Simulation summary

α-cristobalite SiO$_2$(101) surface with 4.9 single silanol groups per nm², band of the O-H stretch of weakly hydrogen-bonded OH bonded to Hf and Si (mixed with the O-H stretch of weakly hydrogen-bonded OH bonded to Si; one mode per cell) at the reacting site after the step O-HfBr3* + H → O-HfBr2* + HBr (earlier: HfBr4 binds at O-H and loses Br as HBr), A$_{cell}$ = 1.6 nm² / r²SCAN+rVV10 (remark: such values missed their lab check in r2SCAN+rVV10; the product may have lower forms) / harmonic frequency ω: 3570 cm⁻¹ / harmonic frequency with H replaced by D: 2601 cm⁻¹